Simulation summary

TaPt (space group P4/nmm), (110) surface, 11.8 Å film by DFT-HSE06 (remark: doubtful: it includes the strain energy of another functional's geometry) -> surface energy 2.24 J/m2
LaAuGe (space group P-6m2, No. 187), (11-20) surface plane, 6.6-Å-thick slab by DFT-PBEsol -> surface energy 1.22 J/m2
LaYAsSb (space group R3m, No. 160), (11-20) surface plane, 6.5-Å-thick slab by DFT-PBEsol -> surface energy 1.22 J/m2
BaAuSn3 (space group I4mm, No. 107), (100) surface plane, 10.0-Å-thick slab by mBEEF (remark: doubtful: it includes the strain energy of another functional's geometry) -> surface energy 0.48 J/m2